| crystal | method | remark | energy of a form that breaks surface bonds, relative to the lowest intact form [eV] |
|---|---|---|---|
| 2-atom Au cluster on Ru(0001), with a full layer of H in fcc hollows | r2SCAN+rVV10 | this method missed its lab check; reactions weren't searched for, so a lower one may exist | -0.63 |
| supported Mn cluster of 3 atoms on α-SiO2(101) (cristobalite) with 4.9 single SiOH/nm² | r2SCAN+rVV10 | this method missed its lab check; reactions weren't searched for, so a lower one may exist | -1.99 |
| a 3-atom Ti cluster on bare cubic TaN(100), distorted | DFT (PBEsol) | a soft, vacancy-free slab, unlike the real crystal; the same calculation in r2SCAN+rVV10 missed its lab check; reactions weren't searched for, so a lower one may exist | -0.91 |
| a 3-atom W cluster on bare β-Mo2N(001) | DFT (PBEsol) | the same calculation in r2SCAN+rVV10 missed its lab check; reactions weren't searched for, so a lower one may exist | -0.25 |
| adsorbed Mo cluster of size n = 4 on an isolated MoS2 monolayer with a 1/16 fraction of S vacancies in its top S plane | r2SCAN+rVV10 | this method missed its lab check; reactions weren't searched for, so a lower one may exist | -2.52 |
| a 6-atom Ru cluster on TiN(111), with a full layer of O in the places of the next N, and H on one O in three | r2SCAN+rVV10 | an idealized termination; this method missed its lab check; reactions weren't searched for, so a lower one may exist | -2.37 |
| cluster of 2 Ru atoms on Si(111) with each top Si atom bonded to one CH3 | r2SCAN+rVV10 | this method missed its lab check; reactions weren't searched for, so a lower one may exist | -5.33 |
| 6-atom tungsten cluster supported on monolayer PtSe2 in the 1T phase | r2SCAN+rVV10 | this method missed its lab check; reactions weren't searched for, so a lower one may exist | -10.30 |
| Mo_2 cluster on the clean RuO2(110) surface | DFT (PBEsol) | the slab's magnetism may be an artefact; the same calculation in r2SCAN+rVV10 missed its lab check; reactions weren't searched for, so a lower one may exist | -3.63 |
| 4-atom Ru cluster on the unpassivated (001) surface of β-Mo2N-type tetragonal W2N | DFT (PBEsol) | the surface is metastable, as it has a lower form; the same calculation in r2SCAN+rVV10 missed its lab check; reactions weren't searched for, so a lower one may exist | -2.62 |
| 2-atom rhodium cluster supported on monolayer SnS2 in the 1T phase | r2SCAN+rVV10 | this method missed its lab check; reactions weren't searched for, so a lower one may exist | -2.47 |